Calculated properties

Fe in Fm-3m, (001) slab, 18.7 Å thick film; GGA-PBEsol (remark: doubtful); work function: 5.1 eV [measured: Fe (Im-3m): work function = 4.4 eV ((001) face, approximate value)]
Cd2SSe in P-4m2, neutral S-on-Se antisite, 32-atom cell, from the pure elements; PET-OMat-S+D3(BJ) (machine-learned potential); formation energy: -0.3 eV
Cu2HfS4Zn in I-4; GGA-PBEsol; lattice constant a: 5.332 Å; lattice constant c: 10.82 Å
rocksalt BaS, (110) slab, 11.2 Å thick film; MACE-MPA-0 (machine-learned potential); surface energy: 0.7 J/m2
B2CoNi in Pmn21, (100) slab, 4.5 Å thick film; MACE-MPA-0 (machine-learned potential); surface energy: 2.5 J/m2
B1 SSc, (110) slab, 7.3 Å thick film; MACE-MPA-0 (machine-learned potential); surface energy: 0.9 J/m2
GeSi2 in P3m1; HSE; computed widest gap near the Fermi level: 1.197 eV; computed gap between filled and empty levels: 1.197 eV
CuO3Sr2 in Immm, (100) slab, 3.6 Å thick film; GGA-PBEsol; density of states within about 0.2 eV of the Fermi level: 0.440 states/eV per atom
CSi3 in P3m1, neutral Si vacancy (V_Si) (site 1 of 9), periodic cell with 36 atoms; GGA-PBEsol; density of states within about 0.4 eV of the Fermi level: 0.248 states/eV per atom
WMoO2S2 in P-6m2, neutral W vacancy, 24-atom cell; vdW-DF-C09; density of states within about 0.4 eV of the Fermi level: 0.339 states/eV per atom
Rb2BiSbAl2O7 in P3m1; SevenNet-0 (machine-learned potential); volume: 19 Å³/atom
Li2Co3NbO8 in P63mc, neutral Li vacancy (site 1 of 2), 28-atom cell; GGA-PBE; mean outward shift of the defect site's first shell of neighbours: 0.033 Å; largest shift of a host atom: 0.064 Å
ordered GaAs0.75Sb0.25 in Pmm2; GGA-PBEsol; volume: 24 Å³/atom
spinel CdIn2O4, neutral In interstitial (In_i), 28 atoms per supercell, pure elements as reference; r²SCAN (remark: doubtful: it includes the strain energy of another functional's geometry); formation energy: 3.2 eV
TiGeSi in Fdd2, neutral Ge vacancy, 36-atom cell; vdW-DF-C09; density of states within about 0.4 eV of the Fermi level: 0.456 states/eV per atom
ordered Mg0.5Zn0.5S0.5Se0.5 in P3m1, (11-20) slab, 10.1 Å thick film; PBEsol+D3(BJ); electron affinity: 3.7 eV
ClCsI2Sn in P4/mmm; optB88-vdW; bulk modulus: 19 GPa
rock-salt HfC in Fm-3m, O substituting for C, 1 in 16; GGA-PBE; lattice constant a: 4.648 Å; mean distance from the doped site to its 6 nearest neighbours: 2.377 Å; change in volume per atom: -0.251 %
ordered Sn2Si0.5Ge0.5N4 in Pm, Al-for-Sn substitution (Al_Sn) (site 3 of 4), Al doping level: 12.5%; GGA-PBE (remark: doubtful: the moment doesn't fit the electron count, so bands are partly filled on this k-mesh); computed widest gap near the Fermi level: 0.823 eV; computed gap between filled and empty levels: 0.000 eV
GaSbSe2Te in Cm, atomically thin sheet, 1-layer-thick film; LDA (remark: doubtful); electron affinity: 4.5 eV
AlNaSi in Cmme, neutral Na interstitial (Na_i), biaxially strained by -1% in the (110) plane, cell of 24 atoms; GGA-PBE; largest shift of a host atom: 0.411 Å
InSb-I, (110) slab, 13.9 Å thick film; SCAN; electron affinity: 4.0 eV [measured: electron affinity = 4.59 eV (single crystal, (110) face, photoelectric threshold minus gap)]
LiRh2Si2 in P4/mbm, neutral Si vacancy (V_Si), periodic cell with 30 atoms; GGA-PBEsol; density of states within about 0.4 eV of the Fermi level: 0.259 states/eV per atom
ordered Ba0.5Ca0.5GeO3 in P4/mmm; GGA-PBEsol; volume: 11 Å³/atom